{"formula": "the aqueous cleavage of the Si-C bond of Si(OH)2-CH2 in the ring Si(OH)2CH2(SiH2CH2) (a cluster model of SiC or SiCO) by OH⁻", "case": "3 further explicit waters, etchant at 1 mol/L, associative path", "xc": "r²SCAN-D4/SMD//B3LYP-D4", "remark": "this method missed its lab check", "G(reactant complex) − G(separated reactants) at 25 °C [kJ mol⁻¹]": -8.5, "ΔG_TS1 relative to the sum of the isolated reactants (Si–O bond making, T = 25 °C) [kJ mol⁻¹]": 41.4, "Gibbs free energy of the intermediate (adduct) relative to the separated reactants at 25 °C [kJ mol⁻¹]": 26.0, "ΔG(isolated reactants → transition state 2) for Si–C cleavage accompanied by H transfer at 25 °C [kJ mol⁻¹]": 42.3, "ΔG(separated reactants → product complex) at 25 °C [kJ mol⁻¹]": -170.1}
{"formula": "monolayer TaOBr2 in the NbOI2 structure", "case": "energy-minimized from a polar starting model", "xc": "HSE06 on r²SCAN+rVV10 geometries", "remark": "not checked against measurements; it has no polar well", "valence band maximum relative to the vacuum above (at X) [eV]": -6.085, "CBM energy at the Y point referenced to the top-surface vacuum level [eV]": -4.225}